Formula, Symmetry, Method, Remark, Total magnetic moment per atom [μB/atom]
rhodonite (MnSiO3), -, r2SCAN+U, the magnetic order is undecided, 0.2
LaAgTe2 (lanthanum silver telluride), No. 14, r2SCAN, -, 0.0
DyCuOSe, No. 129, r2SCAN, 4f moments left out, 0.0
Ag2CdSiTe4, No. 121, r2SCAN+rVV10, -, 0.0
Y4Ga2O (yttrium gallium oxide), No. 64, r2SCAN, -, 0.0
MgPd2Sb (magnesium palladium antimonide), No. 225, r2SCAN, -, 0.0
Sr-Ir-Cu compound Sr2IrCu, No. 160, optB86b-vdW, -, 0.0
Zr5Ni4Al, P4/m, r2SCAN, -, 0.0
Y2RuGa4Si2 (yttrium ruthenium gallium silicide), No. 139, r2SCAN, -, 0.0
Pb2Se3 (lead selenide), No. 164, rev-vdW-DF2, -, 0.0
LiAlSi, F-43m, HSE06, -, 0.0
Tc2N (technetium nitride), No. 194, PBEsol, -, 0.0